Computed values

amorphous InGaZnO4 (cooled at 270 K/ps), Zn atom (neighbours O at 1.93, 1.94, 1.98 and 2.02 Å; nearest metal In at 2.93 Å; 3.76 Å from the defect) at an O vacancy (charge +2; the missing O was bonded to 2 In and 2 Zn; nearest metals Zn at 1.6 Å, Zn at 1.9 Å, In at 2.5 Å, In at 2.6 Å and Ga at 3.0 Å) by HSE06 on r2SCAN geometries (remark: such values missed their lab check; a learned potential made the glass; includes a lasting rearrangement of the glass) => ⁶⁷Zn NMR quadrupolar coupling parameter C_Q 25.6 MHz, electric field gradient asymmetry parameter 0.28